Simulation summary

[PBE0-D3(BJ)//ωB97X-D3(BJ)] gas-phase DI process e⁻ + GeCl3(NiPr2) → 2e⁻ + GeCl3⁺ + NiPr2 (remark: not checked against measurements): thermodynamic threshold (T = 0 K) = 11.40 eV
[r²SCAN] amorphous InGaZnO4 of low density (4.75 g/cm³), O atom (bonded to 1 In, 1 Ga and 1 Zn; 2.95 Å from the defect) at an O vacancy (charge 0; the missing O was bonded to 1 In, 1 Ga and 1 Zn; nearest metals In at 1.5 Å, Zn at 1.7 Å, Ga at 2.7 Å, Zn at 2.9 Å and Zn at 3.5 Å) (remark: not checked against measurements; a learned potential made the glass; includes a lasting rearrangement of the glass; with the core hole its sign may differ): O 1s binding energy shift in the initial-state approximation, relative to the O mean in the pristine film = -0.46 eV, initial-state oxygen 1s core-electron binding energy minus that of the same atom without the defect = -0.43 eV
[HSE06-D3(BJ)//r2SCAN+rVV10 with a CCSD(T) cluster correction] hydrogen-terminated silicon (111) with one Si-H bond per top-layer atom, etch step (*Si)SiH2(OH) + H2O(g) → *SiH + SiH2(OH)2(g) (H2O breaking the last Si-Si back bond), computational cell spanning 1.15 nm² in the surface plane (remark: not checked against measurements): adsorption energy of the pre-reaction complex (negative if exothermic) = -0.33 eV, relative energy of the separated products (separated reactants = 0) = -0.79 eV, reaction energy from separated reactants to adsorbed products = -0.98 eV, desorption energy of the gas-phase product = 0.19 eV
[LC-ωPBE-D3(BJ)/SMD//B3LYP-D4] the aqueous cleavage of the Si-Br bond of Si(SiH3)3-Br (a cluster model of silicon after a halogen's etch) by HO2⁻ (keeping its O-O bond), 3 further explicit waters, etchant at 1 mol/L, associative path (remark: this method missed its lab check; rough, as its top isn't a saddle): free energy of activation ΔG_act (25 °C, max. rise from reactants or any prior minimum) = 35.4 kJ/mol, base-10 logarithm of the per-bond Eyring rate in s⁻¹ at 25 °C and an etchant concentration of 1 mol L⁻¹ = 6.6
[BEEF-vdW on rescaled rev-vdW-DF2 geometries] single Pd-for-Mo substitution in the uppermost atomic plane of Mo(110) (remark: the same calculation in rev-vdW-DF2 missed its lab check on pure metals): substitution energy of Pd for Mo relative to bulk Pd and bulk Mo = -0.44 eV, impurity segregation energy, E(this site) − E(same site type 4.4 Å deep) = -1.38 eV
[ωB97M-V//r2SCAN+rVV10] AlMe3 adsorbed on chlorinated monoclinic HfO2(-111), with 2.3 terminal Cl and 6.9 bridging Cl per nm², molecular adsorption, coverage 0.76 nm⁻² (remark: not checked against measurements; counts from the monomer, though the vapour can be largely dimers): E_ads (negative for stable adsorption) = -0.65 eV
[RPBE//rev-vdW-DF2] reaction NbCp(CO)4* + H* → Nb(CO)4* + CpH* on Si-terminated NbSi2(10-12) (remark: this method puts whole depositions too far uphill; the surface itself rearranges): reaction energy E_rxn, non-interacting separate adsorbates = -0.70 eV
[CCSD(T)//ωB97X-D3(BJ)] the gas-phase ion-pair formation e⁻ + GeMe2(NH2) → GeMe(NH2)⁺ + CH3⁻ + e⁻ (remark: not checked against measurements): thermodynamic threshold (T = 0 K) = 9.64 eV
[HSE] hafnon (HfSiO4), ruthenium interstitial (Ru_{i}) (remark: a lower state may be missing; this method missed its lab check on levels): zero-phonon line for hole capture in charge state +1 = 3.99 eV, E_rel (h⁺ capture at q = +1) = 1.83 eV, avg. phonon energy (h⁺ capture at q = +1) = 59 meV, lower-bound Huang-Rhys factor for capture of a hole by the defect with charge +1 = 31.0, ΔEb (classical, nonradiative hole capture, q = +1) = 0.64 eV, luminescence peak if a centre of charge +1 captures a hole radiatively = 2.16 eV
[harmonic transition-state theory on optB88-vdW//rev-vdW-DF2] reaction CH3C(CH2)CC(CH2)CH3* + O* → CH3C(CH)CC(CH2)CH3* + OH* on the Ru(10-11) surface (remark: the same calculation in rev-vdW-DF2 missed its lab check on barriers): log10(kf/s⁻¹) at 200 °C, per site at unit coverages = 1.8, log10(kf/s⁻¹) at 300 °C, per site at unit coverages = 3.8, log10(kf/s⁻¹) at 400 °C, per site at unit coverages = 5.3, log₁₀(k_−1/s⁻¹), reverse step, per site with θ = 1 for each reacting adsorbate, T = 300 °C = 5.6
[transition-state theory on rev-vdW-DF2 on r2SCAN+rVV10 geometries] amorphous phase of SiO2, one triplet O2 molecule (remark: not checked against measurements; a learned potential made the glass; the search can miss sites where the gas takes an electron or reacts; uncertain by an order of magnitude or more): lg P at 25 °C (permeability P in mol/(m·s·Pa), dilute permeant, median over 5 cells) = -26.4, lg P at 200 °C (permeability P in mol/(m·s·Pa), dilute permeant, median over 5 cells) = -22.3, lg P at 400 °C (permeability P in mol/(m·s·Pa), dilute permeant, median over 5 cells) = -20.2, lg P at 900 °C (permeability P in mol/(m·s·Pa), dilute permeant, median over 5 cells) = -17.9
[r²SCAN] amorphous mixed oxide of indium, gallium and zinc in the atomic proportions 5:1:6, In atom (neighbours O at 2.03, 2.04, 2.14, 2.26 and 2.33 Å; nearest metal Zn at 2.93 Å; 2.46 Å from the defect) at an O vacancy holding one H (charge 0; as H on metal; the missing O was bonded to 3 In and 1 Zn; nearest metals Zn at 1.9 Å, In at 2.5 Å, Zn at 2.6 Å, In at 2.6 Å and In at 2.8 Å) (remark: not checked against measurements; a learned potential made the glass; the structure isn't a minimum in HSE06; it may ionize in a larger cell; this method's Ga and In couplings were 30 to 70% too small in two measured radicals; the isotropic part lacks core polarization; this form is never the stable one in HSE06): ¹¹⁵In Fermi contact hyperfine coupling = 229 MHz, ¹¹⁵In A-tensor principal value (smallest by absolute value) = 225 MHz, second-strongest principal hyperfine coupling to the indium-115 nucleus = 226 MHz, largest-magnitude principal value of the ¹¹⁵In hyperfine tensor = 236 MHz
[r²SCAN] TiAl3 [I4/mmm], Au on Ti's site (remark: not checked against measurements): Au impurity formation energy, referenced to bulk Au and bulk Ti = 1.77 eV
[r²SCAN] interstitial H near the interface of SiO2 on Si0.5Ge0.5(001) strained to Si, 2.1 Å into the Si0.5Ge0.5 from interface 1, bonded to 2 Si at charge +1, bonded to 1 Si at charge -1, Fermi level at the VBM of Si0.5Ge0.5, against H2 molecules (remark: one site in one model; not checked against measurements): defect formation energy in charge state +1 = 1.13 eV
[scalar-relativistic r2SCAN] pair of neutral Li and B atoms in vacuum, lowest electronic state identified: HOMO energy at 1.2 Å = -5.02 eV, HOMO energy at 1.3 Å = -4.67 eV, HOMO energy at 1.4 Å = -4.38 eV, HOMO energy at 1.5 Å = -4.16 eV, HOMO energy at 1.6 Å = -3.97 eV, HOMO energy at 1.8 Å = -3.53 eV
[r²SCAN] chlorine interstitial (Cl_i) in a-In-Ga-Zn-O with In:Ga:Zn = 3:1:1, three-coordinate chloride site when q = -1, r(In–Cl) = 2.60, 2.65 and 2.85 Å, EC − EF = 0, ½Cl2 reference state (remark: a learned potential made the glass; not checked against measurements; one site in one model): formation energy in charge state -1 = -0.51 eV
[ωB97X-D3(BJ)] gas-phase complex formed between MoO2Br2 and CH3OH prior to the addition step that gives MoO(CH3O)(OH)Br2, spin-zero state: ΔS with respect to the free reactants at 298 K and 1 bar = -151.9 J/(mol K), q_Hirshfeld (first reactant fragment) = -0.14 e
[B2GP-PLYP-D3(BJ)//ωB97X-D3(BJ)] gaseous SiCl2I, name: dichloroiodosilyl radical (remark: not checked against measurements): first vertical ionization energy = 8.61 eV, VEA = 2.00 eV, adiabatic electron affinity = 2.98 eV, VDE (anion) = 3.64 eV
[r²SCAN] D011 NiAl3 (remark: not checked against measurements): ħ²ω_p² (Drude, E ∥ a) = 22.0 eV², bb component of the squared intraband plasma frequency, (ħω_p,bb)² = 29.5 eV², c-axis Drude plasma energy squared = 22.5 eV²
[HSE] t-ZrO2, cobalt interstitial (Co_{i}) (remark: a lower state may be missing; a further charge may be stable; this method missed its lab check): lower end of the stable charge-state range = -1 e
[ωB97M-V/SMD//B3LYP-D4 with no outer waters] [Ba(C2H6O7P2)(H2O)6](aq), distorted capped square antiprismatic, singlet, ligand bound by 1 alcohol OH and 2 phosphoryl O, protonated at coordinated alcohol O and phosphoryl O ×2; ligand, in any protonation state: 1-hydroxyethane-1,1-diphosphonate: lowest Wiberg bond order from Ba to the ligand's phosphoryl O = 0.04, highest Wiberg bond order from Ba to the ligand's phosphoryl O = 0.05, Wiberg bond order from Ba to the ligand's alcohol OH = 0.03, lowest Ba–O(H2O) WBI = 0.03, max Wiberg BO for Ba–aqua bonds = 0.04
[scalar-relativistic CCSD(T)] an isolated pair of neutral Mg and Br atoms, lowest electronic state found, relative to the separate atoms (remark: not checked against measurements): interaction energy at a separation of 0.2 Å = 8043.1 eV, interaction energy at a separation of 0.25 Å = 5050.4 eV, interaction energy at a separation of 0.3 Å = 3305.0 eV, interaction energy at a separation of 0.35 Å = 2243.4 eV, interaction energy at a separation of 0.4 Å = 1581.0 eV, interaction energy at a separation of 0.45 Å = 1154.9 eV
[ωB97M-V//ωB97X-D3(BJ)] the gas-phase dissociative ionization e⁻ + TaHF → TaH⁺ + F + 2 e⁻ (remark: not checked against measurements; a ground state's spin is unsure): thermodynamic threshold (T = 0 K) = 13.59 eV
[ωB97M-V//r2SCAN+rVV10] amorphous Si3N4 film surface with NH2 and NH site densities of 4.3 and 4.3 nm⁻², respectively, reaction N-H* + Si2Cl6 → N-Si(SiCl3)Cl2* + HCl, cell footprint 1.16 nm² (remark: not checked against measurements; its edge-sharing tetrahedra may be unusually reactive; one patch of a glass that a learned potential made; the adsorbed by-product has given its proton to another atom; the slab has a lower form): energy of the adsorbed products relative to the separated reactants = -1.35 eV, by-product desorption energy = 0.88 eV